First-principles data

With DFT (PBEsol), we obtain for GaN [P63mc] (wurtzite structure, in shear on (11-20) along [0001], other stresses relaxed) a true shear stress (at 1.4% shear strain) of 1.28 GPa, a true shear stress (at 3.5% shear strain) of 3.19 GPa, a true shear stress (at 7% shear strain) of 6.35 GPa, a true shear stress (at 10.5% shear strain) of 9.46 GPa, a true shear stress (at 14% shear strain) of 12.5 GPa and a true shear stress (at 17.5% shear strain) of 15.4 GPa. Calculations on the vacancy-H pair (V_Mg–Hᵢ) in cubic MgO [Fm-3m] (charge +1, spin 1, about Cs symmetry, nucleus: O with 6 Mg at 2.08 to 2.14 Å, 5.11 Å from the atom with the most spin, mean of 2 alike) with hybrid DFT (HSE06) (remark: HSE06, which gave the structure, may spread the hole too far) yield a principal ¹⁷O hyperfine value (smallest in size) of 1.72 MHz, a principal ¹⁷O hyperfine value (middle in size) of 1.76 MHz, a principal ¹⁷O hyperfine value (largest in size) of -6.65 MHz and a core-polarization part of the isotropic ¹⁷O hyperfine coupling of 2.27 MHz. Calculations on one Ne atom in amorphous sp²-bonded BN (at one cell's bottleneck, in a ring of 7 B and 7 N atoms, centred 2.01 Å from the nearest atom of the undisturbed glass, closest contact Ne to N 2.27 Å, at the transition state) with r²SCAN+rVV10 (remark: the glass is a bond-switching model) yield a Bader charge of Ne of -0.06 e, a largest displacement of an atom of the glass of 0.31 Å and a strain energy of the glass of 0.67 eV. With DFT (PBEsol), we obtain for the polar Pca2₁ phase of ZrO₂ with 6.25 cat.% Y and 6.25 cat.% Nb (stress-free, one quasi-random Zr28Y2Nb2O64 cell, uniform polarization reversal through the tetragonal structure) (remark: not checked against measurements) an energy of the reversed state relative to the start, with the dopants left in place of -3.0 meV per formula unit and a spontaneous polarization (half the charge switched along c) of 53.8 μC/cm². Calculations on a free-standing 1.77 nm thick (110) film of Cu [Fm-3m] (14 atomic layers) with DFT (r2SCAN) (remark: not checked against measurements) yield an excess energy over the bulk crystal (0 K) of 0.145 eV/atom and an excess energy per nominal surface area (0 K) of 1.80 J/m². With HISS, we obtain for H interstitial in an amorphous In-Zn mixed oxide (In:Zn = 1:1 by moles of metal) (162-atom sample no. 1, Fermi level at the conduction band minimum, against ½H2) (remark: a learned potential made the glass; the activation energy is too high, to judge by measurements) a lowest formation energy plus long-range migration barrier (charge +1) of 0.36 eV. Calculations on the [CrO₃F₂]²⁻ dianion in the aqueous phase (trigonal bipyramidal, singlet) with B3LYP-D4/C-PCM with no outer waters yield a zero-point energy of 33.3 kJ/mol and a coordination number of Cr of 5. With r²SCAN+rVV10, we obtain for Sn adatom on a free-standing 1T-ZrS₂ monolayer with a nearest-neighbour S divacancy across the layer, one vacancy in the top and one in the bottom face (at the transition state for passing through) a distance from the sheet's mid-plane of 0.00 Å, a Bader charge of Sn of -0.45 e, a shortest Sn-Zr distance of 2.70 Å and a deformation energy of the sheet of 1.66 eV. Calculations on tetragonal YRh₂Si₂ [I4/mmm] (r2SCAN structure) with DFT (r2SCAN) yield a ballistic conductance per area (across the (001) plane) of 0.586 ×10¹⁵ S/m², a ballistic conductance per area (across the (100) plane) of 0.424 ×10¹⁵ S/m², a ballistic conductance per area (across the (110) plane) of 0.412 ×10¹⁵ S/m², a ballistic conductance per area (across the (101) plane) of 0.447 ×10¹⁵ S/m² and a ballistic conductance per area (across the (111) plane) of 0.435 ×10¹⁵ S/m². With a mean-field microkinetic model on rev-vdW-DF2 (worse than guessing on published processes), we obtain for thermal ALD of Ru on Ru(0001) from Ru(cymene)(chd), then O2, then NH3 (doses: 10 Pa for 2 s then 100 Pa for 10 s then 100 Pa for 10 s, with 5 s purges, chd: 1,3-cyclohexadiene, cymene: p-cymene) (remark: this model missed its lab check; the model has no sink for the precursor's carbon, so any that stays limits growth; self-limited growth, with solid RuO2 favoured; may be a numerical spike) a net Ru growth per cycle (200 °C) of 1.5 atoms/nm². Calculations on the aqueous cleavage of the Si-O bond of Si(OSiH3)(OH)F-OSiH3 (a cluster model of SiO2) by acid hydrolysis with H3O⁺ (3 further explicit waters, etchant at 1 mol/L, associative path) with ωB97M-V/C-PCM//B3LYP-D4 (remark: this method missed its lab check; probably too high, as the hydronium must stay beside the bond) yield a Gibbs energy barrier at 25 °C (largest rise from the reactants or any minimum reached first) of 92.6 kJ/mol and a log10 of the Eyring rate per bond in s⁻¹ (25 °C, 1 mol/L of etchant) of -3.4. Calculations on Gd-doped wurtzite AlN with Gd on 8.33% of cation sites ((0001) film at -1% biaxial strain, one quasi-random Al44Gd4N48 cell, uniform polarization reversal through the layered hexagonal structure) with DFT (PBEsol) (remark: the same calculation in r2SCAN+rVV10 missed its lab check; real films switch at far lower fields) yield an intrinsic coercive field from the path's steepest slope (forward) of 37.1 MV/cm and an intrinsic coercive field from the path's steepest slope (backward) of 37.0 MV/cm.